When a C atom (in a molecule with no bond to the surface; bonded to 3 H and O) of intact adsorbed Hf(MeCp)2Me(OMe) on α-cristobalite SiO$_{2}$ (101) with silanol number α$_{OH}$ = 4.9 nm⁻² (single silanols) (coverage 0.61 per nm²) is calculated with HSE06 ΔSCF on r²SCAN+rVV10 geometries (remark: its lab check passed, but had no case like this), the C 1s XPS binding energy referred to the vacuum level of the surface before adsorption and calibrated to a single measured peak is 291.55 eV.
We ran DLPNO-CCSD(T)/CBS//B3LYP-D4 plus ωB97M-V/SMD solvation on the Al-N bond-breaking step in wet etching by aqueous OH⁻ (with AlN in alkali modeled as the [Al(OH)$_{3}$-NH$_{2}$]⁻ cluster) (3 further explicit waters, etchant at 1 mol/L, hydrolysis) (remark: this method missed its lab check; continuum solvation is poor at so high a charge; includes the metal's uptake of water; the metal may hold too few waters) and found that its Gibbs free energy of the reactant complex relative to the separated reactants at 25 °C is -7.4 kJ/mol, its G(TS) − ΣG(isolated reactants) for Al–N bond cleavage at 25 °C is -0.3 kJ/mol and its ΔG$_{PC}$ relative to isolated reactants (T = 25 °C) is -24.3 kJ/mol.
We ran RPBE//r²SCAN+rVV10 on the reaction O-H* + SiMe3(NHSiMe3) → O-SiMe3* + SiMe3(NH2) (first ligand exchange) on hydroxylated α-Al$_{2}$O$_{3}$(0001) surface (15.3 bridging OH nm⁻²) (1.37 nm² cell) (remark: r2SCAN+rVV10 missed its lab check on barriers) and found that its activation energy with respect to the adsorbed reactant is 2.60 eV, its apparent barrier referenced to separated reactants is 3.03 eV, its E$_{b}$,rev referenced to the adsorbed products is 2.29 eV and its E$_{a}$,overall incl. desorption (largest energy increase from any state to a later one) is 3.03 eV.
When an O atom (neighbours Ga at 1.86 Å (which has 4 O), Ga at 1.89 Å (4 O), Ga at 1.93 Å (4 O); 1.45 Å from the defect) at an O vacancy (charge +1; the missing O was bonded to 3 Ga; nearest metals Ga at 1.7 Å, Ga at 1.8 Å, Ga at 2.1 Å, Ga at 3.1 Å and Ga at 3.1 Å) in Ga$_{2}$O$_{3}$ in the amorphous phase is calculated with HSE06 on r²SCAN geometries (remark: a learned potential made the glass; this form is never the stable one in HSE06), the integrated s spin density within the atom's PAW sphere is 0.017 electrons and the p-orbital spin population in the atom's PAW sphere is 0.060 electrons.